Simulation summary

Hf2Ni4AlSi3 [#115] / DFT-r2SCAN / volume-specific absorption cross-section σ_abs/V of a small sphere in H₂O (400–700 nm): 15 μm²/μm³ / volume-specific absorption cross-section σ_abs/V of a small sphere in H₂O (700–1350 nm): 7.3 μm²/μm³
CsIrGe [P4/nmm] / r2SCAN+rVV10 / spin contribution to the total magnetic moment with SOC: 0.10 μB per formula unit
CaBi4 [#15] / r2SCAN+rVV10 / Ca 3d partial density of states at the Fermi level per eV per Ca atom: 0.19 / Bi 6s partial density of states at the Fermi level per eV per Bi atom: 0.033 / Bi 6p partial density of states at the Fermi level per eV per Bi atom: 0.38
W5RuIr6 [#71] / DFT-r2SCAN / 5d orbital population per W atom (occupied states): 4.9 / occupied W 5d band centre relative to EF: -3.48 eV / 4d orbital population per Ru atom (occupied states): 7.2 / occupied Ru 4d band centre relative to EF: -3.22 eV / 5d orbital population per Ir atom (occupied states): 7.8 / occupied Ir 5d band centre relative to EF: -3.85 eV
Ba2InAlSe5 [#36] / r2SCAN+rVV10 / a-axis electron effective mass: 0.21 m0 / conduction-band effective mass along b: 0.44 m0 / electron mass parallel to the c-axis: 0.55 m0
Ca3ScZn4 [#123] / DFT-r2SCAN / Ca 3d partial density of states at the Fermi level per eV per Ca atom: 0.56 / Sc 3d partial density of states at the Fermi level per eV per Sc atom: 1.12 / Zn 3d partial density of states at the Fermi level per eV per Zn atom: 0.008
As2S3 [C2/m] / r2SCAN+rVV10 / single-crystal elastic constant C11: 21.8 GPa / single-crystal elastic constant C12: 14.6 GPa / single-crystal elastic constant C13: 9.0 GPa / single-crystal elastic constant C22: 123 GPa / single-crystal elastic constant C23: 26.3 GPa / single-crystal elastic constant C33: 43.2 GPa
FeV2O6 [C2/c] / DFT-HSE06 / maximum magnitude of the atomic-sphere moment μ(Fe): 3.45 μ_B
RbCeTiSe4 [P21/m] / r2SCAN+rVV10 / width of the fully spin-polarized energy window below the VBM: 0.81 eV / opposite-spin CBM relative to the overall CBM: 0.31 eV
NbZnGa [#38] / DFT-r2SCAN / real part of the relative permittivity at 633 nm: 7.8 / imaginary part of the dielectric function at 633 nm: 24
LaAl2 [P6/mmm] / DFT-r2SCAN / reflectivity at 450 nm: 52 % / reflectivity at 550 nm: 47 % / reflectivity at 633 nm: 46 % / reflectivity at 650 nm: 46 %
C16H12N2O [#1] / r2SCAN+rVV10 / calculated minimum vertical gap between the valence and conduction bands: 3.05 eV